Simulation summary

compound  space group  case  method  remark  result
amorphous ternary oxide containing indium and zinc in a mole ratio of 5 to 1  -  O atom (bonded to 3 In; to 4 In without the defect; 2.98 Å from the defect) at an O vacancy holding two H (charge +2; as one H on metal and a hydroxyl; the missing O was bonded to 2 In and 1 Zn; nearest metals Zn at 1.8 Å, In at 2.2 Å, In at 2.5 Å, In at 3.4 Å and In at 3.4 Å)  LAK on r2SCAN geometries  such values missed their lab check; a learned potential made the glass  nuclear quadrupole coupling constant C_Q of ¹⁷O 4.15 MHz
Al2SbAs  P-4m2, no. 115  substitutional Mn impurity at the Al site (Mn_Al), alloy with an ordered atomic arrangement  HSE  spin-orbit coupling matters here, and is left out; less sure for a partly filled d or f shell; this method missed its lab check  acceptor level (0/−) above Ev 0.38 eV; acceptor level (0/−) below Ec 0.96 eV
amorphous ternary oxide containing indium and zinc in a mole ratio of 1 to 5  -  Zn atom (bonded to 4 O; 3.59 Å from the defect) (the lower in coupling of 2 such) at an O vacancy holding one H (charge +1; as H on metal; the missing O was bonded to 2 In and 2 Zn; nearest metals Zn at 2.0 Å, Zn at 2.0 Å, In at 2.2 Å, In at 2.9 Å and Zn at 3.2 Å)  LAK on r2SCAN geometries  such values missed their lab check; a learned potential made the glass  C_Q (e²qQ/h) of ⁶⁷Zn -19.3 MHz
wet-etch step in which aqueous HF2⁻ breaks the Si-H bond of the silicon model cluster SiH(SiH3)F-H  -  1 M etchant, 3 more waters treated explicitly, associative channel  ωB97M-V/C-PCM//B3LYP-D4  this method missed its lab check  G_rel of the reactant complex (RC) at 25 °C, with the infinitely separated reactants set to zero 22.7 kJ mol⁻¹; Gibbs free energy of the intermediate (adduct) relative to the separated reactants at 25 °C 6.3 kJ mol⁻¹; Gibbs energy of the second transition state relative to the separated reactants (Si-O forms, Si-H breaks and H transfer, 25 °C) 56.1 kJ/mol; Gibbs free energy of the product complex relative to the separated reactants at 25 °C -94.7 kJ mol⁻¹
short-circuited Cr/o-ZrO2/Cr heterostructure (polar Pca2_1 phase, all layers (111)-oriented)  -  6 cation layers thick, bcc Cr strained to match the film, single domain with abrupt interfaces, polarization relative to cubic fluorite  PBEsol with a finer k-mesh on r2SCAN+rVV10 geometries  the same calculation in HSE06 missed its lab check; the electrode is strained by up to 6.5%; an electrode reconstructed; sensitive to spin  electron Schottky barrier height with polarization pointing away from the interface 0.79 eV; Schottky barrier for electrons ΦBn (P toward the contact) 1.11 eV; Φp (P pointing away from the interface) 3.05 eV; p-type Schottky barrier with polarisation pointing towards the interface 2.72 eV
formation of [B(H3SiO4)(OH)3]⁻ from [B(H3SiO4)(OH)2] and H2O in aqueous solution with release of H⁺  -  ligand, in any protonation state: silicate  ωB97M-V/SMD//B3LYP-D4 with 12 explicit outer waters plus a DLPNO-CCSD(T) correction found without them  the same calculation in ωB97M-V/SMD missed its lab check; the method's mean absolute error on like measurements is 1.9 log units  pK_a at 25 °C 7.6
V_As + Cl near the Al2O3/In0.5Ga0.5As(001) interface with cation termination  -  In0.5Ga0.5As side, 2.0 Å from interface 1, i.e. the upper (001) face of In0.5Ga0.5As with cation termination meeting Al2O3  r²SCAN  one site in one model; not checked against measurements  binding energy with respect to atomic Cl (positive = exothermic binding), q = +2 → +2 4.82 eV
elementary step TaBr* → Ta* + Br* on the Si-terminated TaSi2(10-12) surface bearing 15.7 pre-adsorbed Si per nm²  -  slab area 1.53 × 10⁻¹⁴ cm² per cell  r2SCAN+rVV10//rev-vdW-DF2  this method puts whole depositions too far uphill; the surface itself rearranges; the layer rearranges into a lower form than its reference; an adsorbed state may be short-lived; the layer has a lower arrangement that the search missed; the layer is metastable  ΔE of reaction with adsorbates at infinite separation 0.90 eV
rhodium monosilicide  Pnma, no. 62  Li diffusion via vacancies, substitutional on the Si site, paired with a Si vacancy, b < a < c setting  RPBE on r2SCAN geometries  the same calculation in r2SCAN missed its lab check  extrinsic diffusion activation energy (fixed vacancy concentration) 0.51 eV
indium monoarsenide  F-43m, no. 216  under (001)[100] shear, all other stress components relaxed  r²SCAN  -  ρv² of the slowest elastic wave under 28% shear strain 3.0 GPa
diamond cubic elemental silicon  Fd-3m, no. 227  Pt–F complex (Pt_Si–F_i), overall spin moment 0 μB when the defect charge is +1, 1 μB when it is 0, metastable arrangement when it is 0  DD-r2SCAN  it has rearranged away from the named sites  donor level (+/0) above Ev 0.82 eV; donor level (+/0) below Ec 0.33 eV
2H-aluminium nitride  -  substitutional Be impurity at the Al site (Be_Al), charge 0, spin 1/2, about C3v symmetry, nucleus: N with 1 Be at 1.72 Å and 3 Al at 1.89 to 1.91 Å, 3.23 Å from the atom with the most spin, mean of 3 alike  HSE  -  p contribution to the site's PAW-sphere spin magnetisation 0.018 electrons
α-Al2O3  R-3c  interstitial P  G0W0@r2SCAN + r2SCAN relaxation energies  a lower state may be missing; the guest may have taken a host atom's site; the host's gap may be too narrow; not converged with the cell's size; not checked against measurements  transition level (−/3−) above Ev 6.94 eV
GaAl3P4  P-43m  Zr on Al's site, an ordered alloy  r2SCAN with HSE06 band edges + a polaron self-interaction correction  this method missed its lab check on levels  ZPL position for hole capture by a center of charge 0 1.54 eV; Franck-Condon shift dFC for capture of a hole by a center of charge 0 0.12 eV; spectral width of the emission at room temperature (h⁺ capture, initial q = 0) 0.18 eV
a-HfO2, initially bare, after adding HCl at 2.5 nm⁻²  -  recoil ejection of Hf from the surface, out-of-plane outward kick to Hf, surface bonds 5 Hf-O and 2 Hf-Cl, 1.56 Å below the highest atom, 1.19 nm² cell, T 0 K  RPBE on r2SCAN geometries  not checked against measurements; a learned potential made the glass  energy required to fully detach neutral Hf without re-optimisation of any atomic positions 21.19 eV
tungsten hemicarbide  P-31m, no. 162  Nb diffusing interstitially  RPBE on r2SCAN geometries  not checked against measurements  migration energy along [001] 1.58 eV; migration barrier in all three dimensions 1.60 eV; transition-state solution energy of Nb, highest saddle, vs. elemental bulk Nb 6.91 eV; relative energy of the true interstitial configuration, referenced to the most stable configuration with the atom on a host site 0.53 eV; direct interstitial hopping barrier (no intermediate substitutional configuration) 1.07 eV
amorphous Ga2O3  -  Ga atom (bonded to 5 O; 3.19 Å from the defect) at an O vacancy holding one H (charge +1; as H on metal; the missing O was bonded to 3 Ga; nearest metals Ga at 1.9 Å, Ga at 2.1 Å, Ga at 2.1 Å, Ga at 3.0 Å and Ga at 3.2 Å)  LAK on r2SCAN geometries  such values missed their lab check; a learned potential made the glass  gallium-71 quadrupolar coupling C_Q 16.9 MHz
MgZnSe2  P-4m2  interstitial As, an ordered alloy  HSE  a lower state may be missing; the guest may have taken a host atom's site; a charge may not be stable; the host's gap may be too narrow; this method missed its lab check  triple donor level (3+/2+) above Ev 0.53 eV; triple donor level (3+/2+) below Ec 2.41 eV; double donor level (2+/+) above Ev 0.54 eV; double donor level (2+/+) below Ec 2.40 eV
amorphous ternary oxide containing indium and gallium in a mole ratio of 1 to 2  -  O atom (bonded to 3 Ga; 2.71 Å from the defect) at an O vacancy (charge 0; the missing O was bonded to 2 In and 2 Ga; nearest metals In at 1.8 Å, Ga at 2.1 Å, Ga at 2.1 Å, In at 2.6 Å and Ga at 3.3 Å)  LAK on r2SCAN geometries  such values missed their lab check; a learned potential made the glass  nuclear quadrupole coupling constant C_Q of ¹⁷O 6.15 MHz
monoclinic zirconium(IV) oxide  -  C–N complex (C_O–N_O), charge +3, at a 3-fold site of O, C1 symmetry, atom: the defect's C, with 1 N and 2 Zr as neighbours  r²SCAN  -  single-atom spring constant k_max along the stiffest direction with all other atoms clamped 105.9 eV/Å²; second-largest eigenvalue of the single-atom Hessian (all other atoms frozen) 8.27 eV/Å²; smallest eigenvalue of the on-site force-constant matrix with all other atoms held fixed 4.14 eV/Å²
the reaction Rh(EtCp)(chd)* → Rh(cyclo[C(CHCH3)CHCHCHCH])(chd)* + H* on Rh(111) precovered with 7.6 CO per nm²  -  1.57 nm² cell, chd: 1,3-cyclohexadiene  rev-vdW-DF2  this method missed its lab check on clean surfaces' barriers  energy barrier for the surface reaction from the adsorbed initial state 0.43 eV; ΔEa,app (covered − clean), with gas-phase reference states -0.54 eV
wurtzite BeO  P63mc  Gd on Be's site  DD-RSH-CAM  the carriers may be the host's own; this method missed its lab check on levels  ZPL position for hole capture by a center of charge 0 9.05 eV; Franck-Condon shift dFC for capture of a hole by a center of charge 0 1.13 eV; avg. phonon energy (h⁺ capture at q = 0) 107 meV; lower limit of the Huang-Rhys parameter for hole capture at q = 0 10.6; classical barrier for nonradiative hole capture in charge state 0 13.83 eV; emission peak energy for radiative hole capture in charge state 0 7.91 eV
indium monophosphide  F-43m, no. 216  Ge_P at the In core of the 30° Shockley partial dislocation, Burgers vector 1/6⟨112⟩, line along ⟨110⟩, glide plane (111), core structure: glide set, with its core atoms paired along the line, one defect per 16.7 Å of line  r²SCAN  not checked against measurements; includes the potential of a charged line, which depends on the cell  core-site defect level (+1/-1) above bulk Ev 0.81 eV
Ta-terminated θ-TaN(0001) surface, free of adsorbates  -  etch step CCl4(g) → CCl (on 3 Ta) + 3 Cl (each on 3 Ta) (CCl4 breaking its C-Cl bond), periodic surface cell, 0.89 nm² in area  RPBE//r2SCAN+rVV10  not checked against measurements; its electronic state is in doubt; the surface is metastable, as it has a lower form  product energy with respect to the separated reactants -9.09 eV